Simulation summary

With r2SCAN+D3(BJ), we obtain for VSn$_{2}$TaTe$_{7}$Se (space group Pm, no. 6) a mean atomic volume of 29.1 Å3/atom.
With DFT (r2SCAN), we obtain for the (100) surface of AcZnPO (space group P4/nmm) (10.2 Å film) a surface energy σ of 0.95 J/m².
Calculations on Ta$_{4}$W$_{5}$Mo (1 1 0) (space group P4/mmm, no. 123) (slab thickness = 6.8 Å) with DFT (PBEsol) yield a surface energy σ of 3.34 J/m².
Calculations on a substitutional sulfur impurity at the oxygen site ($\mathrm{S_{O}}$) (site 1 of 4) in SrGa$_{4}$O$_{7}$ (space group C2/c, no. 15) (site fraction 1/14) with DFT (PBEsol) yield a calculated maximum gap around the Fermi energy of 1.659 eV and a calculated HOMO-LUMO gap of 1.659 eV.
With DFT (PBEsol), we obtain for Pt$_{2}$Ni (0 0 1) (space group I4$_{1}$/amd, no. 141) (slab thickness = 11.4 Å) a total magnetic moment per atom of 0.49 Bohr magnetons per atom.
With hybrid DFT (HSE06), we obtain for neutral hafnium on the zinc site ($\mathrm{Hf_{Zn}}$) in Hf$_{4}$ZnN$_{2}$ (space group P2$_{1}$/m, no. 11) (28 atoms per supercell) a near-Fermi-level density of states (DOS, window half-width ≈ 0.4 eV) of 0.300 states/eV per atom.
With DFT-LDA, we obtain for Mn$_{2}$Co$_{4}$ZnIn (space group P4/mmm, no. 123) an energy of mixing ΔE$_{mix}$ (reference states: MnCo$_{2}$Zn and MnCo$_{2}$In, both in space group Fm$\bar{3}$m) of 13.90 meV atom⁻¹.
Calculations on a substitutional cadmium impurity at the vanadium site ($\mathrm{Cd_{V}}$) in scheelite-type LuVO$_{4}$ (site fraction 1/4) with DFT (PBEsol) yield a net spin magnetisation per cell of 3 μB and a largest atomic spin magnetic moment of 0.527 μB.
Calculations on Fr$_{2}$RbLuF$_{6}$ (1 1 0) (space group Fm$\bar{3}$m, no. 225) (slab thickness = 13.6 Å) with HISS (remark: doubtful: it includes the strain energy of another functional's geometry) yield a surface energy σ of 0.23 J/m².
Calculations on TaV$_{5}$Cr$_{2}$ (space group I4/mmm, no. 139) with RPA@r2SCAN (remark: doubtful: it includes the strain energy of another functional's geometry) yield a formation enthalpy of 0.01 eV/atom.
Calculations on tetragonal GeP (1 1 0) (space group I4mm, no. 107) (slab thickness = 10.0 Å) with DFT-LDA yield a workfunction of 4.52 eV.
Calculations on a substitutional tin impurity at the antimony site ($\mathrm{Sn_{Sb}}$) in Mg$_{2}$RhCoSb$_{2}$ (space group C2/c, no. 15) (site fraction 1/8) with DFT (r2SCAN) yield a near-Fermi-level density of states (DOS, window half-width ≈ 0.4 eV) of 0.462 states/eV per atom, a spin polarization ratio near the Fermi energy of 2.55 %, a net spin magnetisation per cell of 4.57 μB and a largest atomic spin magnetic moment of 1.252 μB.
Calculations on MgTe (1 0 0) (space group P4$_{2}$/mnm, no. 136) (slab thickness = 3.9 Å) with TASK yield an EA of 0.98 eV.
Calculations on a substitutional iron impurity at the platinum site ($\mathrm{Fe_{Pt}}$) in IrPtCuAl (space group F$\bar{4}$3m, no. 216) (site fraction 1/8) with r2SCAN+rVV10 yield a near-Fermi-level density of states (DOS, window half-width ≈ 0.4 eV) of 0.354 states/eV per atom, a spin polarization ratio near the Fermi energy of -19.15 %, a net spin magnetisation per cell of 3.896 μB and a largest atomic spin magnetic moment of 3.182 μB.
Calculations on TlAlI$_{4}$ (space group P2$_{1}$/c, no. 14) with hybrid DFT (HSE06) yield a unit cell dimension a of 8.328 Å, a b of 8.266 Å, a unit-cell parameter c of 16.43 Å and an angle β between the conventional lattice vectors a and c of 95.25 degrees.
Calculations on YCoSi (space group P4/nmm) with PET-OMat-S (machine-learned potential) (remark: without LO-TO splitting) yield an ω$_{max}$(Γ) of 359 cm⁻¹.
With MACE-MPA-0 (machine-learned potential), we obtain for VIr$_{2}$Al$_{8}$ (0 0 1) (space group Immm, no. 71) (slab thickness = 11.1 Å) a surface energy σ of 1.76 J/m².
Calculations on Co7Ni2 (space group P-31m) with EAM (force field) yield a second-order elastic constant C$_{44}$ of 60.09 GPa, a ν$_{VRH}$ of 0.344, a polycrystalline longitudinal sound velocity of 5.994 km s⁻¹, a polycrystalline shear wave velocity of 2.921 km s⁻¹ and a θ$_{D}$ from elastic constants of 432.6 K.
With DFT (r2SCAN), we obtain for a neutral hydrogen interstitial defect ($\mathrm{H_{i}}$) in delafossite YbAgO$_{2}$ (relative to the pure elements, supercell of 28 atoms) (remark: doubtful) an E$_{f}$ of -0.59 eV.
Calculations on a two-dimensional (2D) nanosheet of VPtSSe$_{3}$ (space group Cm, no. 8) (1-layer) with HSE06+D3(BJ) (remark: doubtful: this k-mesh is coarse for a metal) yield an E$_{vac}$ − E$_{VBM}$ of 6.03 eV.
With r2SCAN+rVV10, we obtain for AgCrTiS$_{4}$ (space group P2, no. 3) a largest atomic spin magnetic moment of 2.824 μB.
With PET-OMat-S (machine-learned potential), we obtain for Gd$_{3}$Pd$_{3}$Cd$_{2}$Sn (space group Amm2, no. 38) a bulk modulus B of 77 GPa.
Calculations on a neutral vacancy on the iridium sublattice ($\mathrm{V_{Ir}}$) in Ti$_{2}$Ir$_{2}$Sn (space group P4/mbm, no. 127) (relative to the pure elements, supercell of 30 atoms) with rMS-RPBEl (remark: doubtful: it includes the strain energy of another functional's geometry) yield an E$_{f}$ of 2.36 eV.
With r2SCAN+rVV10, we obtain for a neutral nitrogen interstitial defect ($\mathrm{N_{i}}$) in monoclinic V$_{6}$C$_{5}$ (space group C2/m, no. 12) (33 atoms per supercell) a near-Fermi-level density of states (DOS, window half-width ≈ 0.4 eV) of 0.503 states/eV per atom.
Calculations on Co$_{7}$Cu$_{3}$ (space group Amm2, no. 38) with optPBE-vdW yield a calculated band-gap energy of 0.00 eV.
Calculations on a neutral hydrogen interstitial defect ($\mathrm{H_{i}}$) in ZrTa$_{2}$ (space group Fd$\bar{3}$m, no. 227) (24-site supercell, μ_Ta at the Ta-rich limit) with DFT (r2SCAN) yield an E$_{f}$ of -1.10 eV.
With r2SCAN+rVV10, we obtain for CeCoSi (space group P4/nmm, no. 129) a near-Fermi-level density of states (DOS, window half-width ≈ 0.4 eV) of 1.714 states/eV per atom, a spin polarization ratio near the Fermi energy of 3.51 % and a largest atomic spin magnetic moment of 0.797 μB.
With optB88-vdW, we obtain for the (100) surface of TiIrAu (space group C2/m) (13.1 Å film) a workfunction of 4.67 eV.
With DFT (r2SCAN), we obtain for Hf$_{6}$PdAs$_{2}$ (space group P31m, no. 157) a unit cell dimension a of 7.494 Å and a unit-cell parameter c of 3.584 Å.
With DFT (PBEsol), we obtain for MnAuSe$_{4}$ (space group P2/m, no. 10) a near-Fermi-level density of states (DOS, window half-width ≈ 0.4 eV) of 0.398 states/eV per atom, a spin polarization ratio near the Fermi energy of -48.90 % and a largest atomic spin magnetic moment of 2.216 μB.
Calculations on HfRuCoAl (1 1 0) (space group F$\bar{4}$3m, no. 216) (slab thickness = 6.5 Å) with DFT (PBEsol) yield a surface energy σ of 2.49 J/m².
With hybrid DFT (HSE06), we obtain for Y$_{4}$GeBiTe$_{2}$ (space group P2/m, no. 10) a mean atomic volume of 28.9 Å3/atom.